Calculated properties

| compound | space group | case | theory | remark | substitutional energy [eV] |
|---|---|---|---|---|---|
| In2Se | P6_3/mmc | substitutional Cd on the In site (Cd_In), 1 in 16 | r2SCAN | - | -0.14 |
| ZrIr5P | P4/mmm | substitutional Nb on the Zr site (Nb_Zr), 1 in 4 | PBEsol+SOC | - | 0.29 |
| CuAl7 | P4/mmm | substitutional Ag on the Cu site (Ag_Cu), 1 in 8 | PBEsol | - | 0.23 |
| CaMg4Pd2 | P4_2/mnm | substitutional Sn on the Mg site (Sn_Mg), 1 in 16 | HSE06 | - | -0.63 |
| SnGe4Si | P1 | substitutional As on the Sn site (As_Sn) (next to 2 Ge and 2 Si), 1 in 4 | PBEsol | - | 0.31 |
| RuPtAl2 | P4/mmm | substitutional Ni on the Pt site (Ni_Pt), 1 in 8 | MACE-MPA-0 (machine-learned potential) | - | 0.81 |
| Ti2Ni-type Hf2Rh | - | substitutional Zr on the Hf site (Zr_Hf) (6-fold site), 1 in 16 | MS-B86bl | doubtful: it includes the strain energy of another functional's geometry | 0.12 |
| tetragonal MoGe2 | - | substitutional Pt on the Ge site (Pt_Ge), 1 in 18 | OFR2 | doubtful: it includes the strain energy of another functional's geometry | 1.18 |
| Y2PtCu4Ga3 | P-4m2 | substitutional La on the Y site (La_Y), 1 in 8 | PET-OMat-S (machine-learned potential) | - | 0.11 |
| Ba2TiOF6 | Cc | substitutional Br on the F site (Br_F) (site 2 of 6), 1 in 24 | r2SCAN | doubtful: it includes the strain energy of another functional's geometry | 3.60 |
| pyrite-type PtN2 | - | substitutional Ta on the Pt site (Ta_Pt), 1 in 8 | PET-OMat-S+D3(BJ) (machine-learned potential) | - | -1.01 |
| CdZn3S2Te2 | P-4m2 | substitutional Cl on the S site (Cl_S), 1 in 8 | r²SCAN+SOC | - | 1.35 |
| ordered KTe0.5S1.5 | P2_1/c | substitutional Sb on the Te site (Sb_Te), 1 in 4 | PBEsol | - | 0.18 |
| Ruddlesden-Popper K3Ni2F7 | - | substitutional Cs on the K site (Cs_K) (9-fold site), 1 in 6 | r²SCAN+rVV10 | not the ground state | 0.39 |
| Al4B2As3Sb3 | Cm | substitutional Ge on the Sb site (Ge_Sb) (site 2 of 3), 1 in 9 | PBEsol | doubtful: it relaxed to a cell whose proportions differ from the given one's by over 8% | 0.07 |
| Sc3Te2Se2 | P-1 | Ga substituting for Sc (next to 3 Se and 3 Te), 1 in 12 | PBEsol | - | 2.91 |
| Ti4Co7Ge6 | Im-3m | substitutional Ga on the Ti site (Ga_Ti), 1 in 8 | r²SCAN+SOC | doubtful: it includes the strain energy of another functional's geometry | 2.09 |
| pyrochlore Tl2Pt2O7 | - | substitutional Cd on the Tl site (Cd_Tl), 1 in 8 | HSE06 | doubtful: it includes the strain energy of another functional's geometry | 0.53 |
| Mg3Rh3Bi | R-3m | substitutional Au on the Bi site (Au_Bi), 1 in 4 | rVV10 | doubtful: it includes the strain energy of another functional's geometry | -0.55 |
| Ta3S4 | P6_3/m | substitutional Se on the S site (Se_S) (6-fold site), 1 in 16 | HSE06 | doubtful: it includes the strain energy of another functional's geometry | 0.75 |
| Ag2Cr2SiS6 | C2/m | Br substituting for S (3-fold site), 1 in 18 | r2SCAN | not the ground state | 0.41 |
| BeCu2SiTe4 | I-42m | substitutional Zn on the Cu site (Zn_Cu), 1 in 8 | r²SCAN+rVV10 | - | 0.17 |
| Mn2FeAl3 | P4/mmm | substitutional Ga on the Al site (Ga_Al) (13-fold site), 1 in 12 | r2SCAN | - | 0.41 |
| A15 Mo3Ge | - | substitutional vanadium on the Mo site, 1 in 24 | HSE06 | - | -0.71 |
| ZrTaS2Te2 | P3m1 | substitutional Nb on the Ta site (Nb_Ta), 1 in 4 | optB88-vdW | doubtful: it includes the strain energy of another functional's geometry | -0.31 |
| Si2CN4 | Pc | Fe substituting for Si, 1 in 8 | LDA | doubtful: it includes the strain energy of another functional's geometry | 5.66 |
| MgLa2Pd3As4 | P-4m2 | substitutional Cd on the Mg site (Cd_Mg), 1 in 4 | HSE06 | doubtful: it includes the strain energy of another functional's geometry | 1.00 |
| HfTi2GeO8 | Immm | substitutional F on the O site (F_O) (next to 1 Hf and 2 Ti), 1 in 32 | r2SCAN | - | -0.45 |
| Fe5Co3 | R-3m | substitutional Zn on the Fe site (Zn_Fe) (next to 5 Co and 3 Fe), 1 in 20 | r2SCAN | - | 0.68 |
| NaAgF2 | R-3m | substitutional Hg on the Na site (Hg_Na), 1 in 7 | r2SCAN | - | 4.76 |
| HfNb2Cr2N5 | R3m | Co substituting for Cr (site 1 of 2), 1 in 8 | r²SCAN+rVV10 | doubtful: it includes the strain energy of another functional's geometry | 0.81 |
| chalcopyrite CuAlS2 | - | substitutional Bi on the Cu site (Bi_Cu), 1 in 8 | r2SCAN | - | 3.48 |